{"formula": "trigonal V₂N (divanadium nitride)", "sg": "P-31m", "case": "Al-on-vanadium substitution (Al_V)", "xc": "RPBE on r²SCAN geometries", "remark": "not checked against measurements", "solution energy of Al relative to bulk Al and bulk V [eV]": 1.21}
{"formula": "amorphous InGaZnO₄ (a-InGaZnO₄)", "case": "O atom (bonded to 1 In, 2 Ga and 1 Zn; 3.36 Å from the defect) at an O vacancy holding one H (charge -1; as H on metal; the missing O was bonded to 1 In, 2 Ga and 1 Zn; nearest metals Ga at 2.0 Å, Zn at 2.0 Å, Ga at 2.2 Å, In at 2.4 Å and Zn at 3.3 Å)", "xc": "DFT-r2SCAN", "remark": "such values missed their lab check; a learned potential made the glass; it may ionize in a larger cell; metals trap two of the electrons, and in HSE06 such forms are almost never as stable as charge +1", "oxygen-17 quadrupolar coupling C_Q [MHz]": -3.21, "η_Q": 0.76}
{"formula": "added oxygen atom in amorphous W₂N", "case": "mean over cells, without zero-point energy", "xc": "DFT-r2SCAN", "remark": "not checked against measurements; a cell of the glass isn't fully settled; one hop may have a higher saddle; for H in metallic glasses such barriers are mostly above the measured ones; a learned potential made the glass", "per-atom permeation barrier with respect to gaseous triplet O₂ [eV]": -0.47, "E_a for diffusion [eV]": 2.58}
{"formula": "clean silicon (001) surface with a 2×1 reconstruction", "case": "reaction AsH2C(CH3)3(g) → AsHC(CH3)3* + H* (dissociative adsorption) at neighbouring atoms of two dimers in one row (bare Si and bare Si), 2.36 nm² cell", "xc": "rev-vdW-DF2//r²SCAN+rVV10", "remark": "not checked against measurements; the path was followed in a higher electronic state", "overall reaction energy, from the separated reactants to the product [eV]": -2.06}
{"formula": "reaction 2 Rh(CH2CHCH2)(CO)2(g) + 9 AlH(CH3)2(g) → Rh2Al9(s) + 3 C2H2(g) + 4 CO(g) + 2 H2(g) + 9 CH3(g) + 9 CH4(g)", "xc": "CCSD(T) with measured sublimation enthalpies and rev-vdW-DF2's formation energy of the solid", "ΔH_r at 298 K [eV]": 7.16}
{"formula": "clean Ge(001)-2×1", "case": "reaction GeH4(g) → GeH3* + H* (dissociative adsorption; GeH3 goes to the Sn atom and H to the Ge atom) at neighbouring atoms of two dimers in one row (bare Ge and bare Sn), 2.56 nm² cell", "xc": "transition-state theory on rev-vdW-DF2//r²SCAN+rVV10", "remark": "r2SCAN+rVV10 missed its lab check on barriers", "log10(rate/s⁻¹) per free site from the gas at 1 Torr, 300 °C": -0.9, "log10(rate/s⁻¹) per free site from the gas at 1 Torr, 400 °C": -0.3, "log10(rate/s⁻¹) per free site from the gas at 1 Torr, 500 °C": 0.1, "base-10 logarithm of the rate constant (s⁻¹) at 300 °C, with the adsorbed state as the initial state": 6.4, "base-10 logarithm of the rate constant (s⁻¹) at 400 °C, with the adsorbed state as the initial state": 7.2, "base-10 logarithm of the rate constant (s⁻¹) at 500 °C, with the adsorbed state as the initial state": 7.9}
{"formula": "AlCl₃(ads) on β-Si₃N₄(10-10), surface termination 4.5 NH₂/nm² + 4.5 NH/nm²", "case": "coverage 0.76 per nm², intact", "xc": "rev-vdW-DF2//r²SCAN+rVV10", "remark": "not checked against measurements", "ΔE_ads relative to ½ Al₂Cl₆(g) [eV]": -1.85}
{"formula": "elementary step WOF₄* + SiCl₃* → WOF₃* + SiCl₃F* on Si-terminated tetragonal WSi₂(112)", "xc": "r²SCAN+rVV10//rev-vdW-DF2", "remark": "the same calculation in rev-vdW-DF2 missed its lab check; further bonds break past the saddle", "activation barrier with respect to the separately adsorbed reactants [eV]": 0.79}